rhombohedral ErOF
functional: r²SCAN
Er–O nearest-neighbor distance: 2.23 Å
Er–F nearest-neighbor distance: 2.38 Å

PuLi$_2$Rb$_3$Br$_9$ [No. 164]
functional: r²SCAN+U
Li–Br nearest-neighbor distance: 2.48 Å
Pu–Br nearest-neighbor distance: 2.76 Å
Rb–Br nearest-neighbor distance: 3.55 Å

Au7Al3 [P63mc]
functional: r²SCAN
Au–Al nearest-neighbor distance: 2.58 Å

CoSbS$_3$ [No. 62]
functional: r²SCAN
Co–S nearest-neighbor distance: 2.24 Å
Sb–S nearest-neighbor distance: 2.51 Å

UCeLiSe$_4$ [No. 74]
functional: r²SCAN+rVV10
Li–Se nearest-neighbor distance: 2.64 Å
U–Se nearest-neighbor distance: 2.82 Å
Ce–Se nearest-neighbor distance: 2.96 Å

KAgPuCl6 [P-31c]
functional: r²SCAN+rVV10
Pu–Cl nearest-neighbor distance: 2.61 Å
Ag–Cl nearest-neighbor distance: 2.73 Å
K–Cl nearest-neighbor distance: 3.06 Å

GaRhCoMg [No. 216]
functional: r²SCAN
Co–Ga nearest-neighbor distance: 2.59 Å
Mg–Co nearest-neighbor distance: 2.59 Å
Mg–Rh nearest-neighbor distance: 2.59 Å

Mg$_2$UO$_{10}$P$_2$ [No. 12]
functional: r²SCAN
P–O nearest-neighbor distance: 1.53 Å
U–O nearest-neighbor distance: 1.88 Å
Mg–O nearest-neighbor distance: 2.05 Å

NiMg$_{30}$BiO$_{32}$ [No. 47]
functional: r²SCAN+U
Mg–O nearest-neighbor distance: 1.99 Å
Ni–O nearest-neighbor distance: 2.16 Å
Bi–O nearest-neighbor distance: 2.25 Å

RbCs$_3$Br$_4$ [No. 65]
functional: r²SCAN+rVV10
Rb–Br nearest-neighbor distance: 3.49 Å
Cs–Br nearest-neighbor distance: 3.57 Å

Cr$_5$O$_8$ [No. 12]
functional: r²SCAN+U
Cr–O nearest-neighbor distance: 1.86 Å

Cu$_2$Y$_4$S [No. 12]
functional: r²SCAN
Cu–Cu nearest-neighbor distance: 2.62 Å
Y–S nearest-neighbor distance: 2.70 Å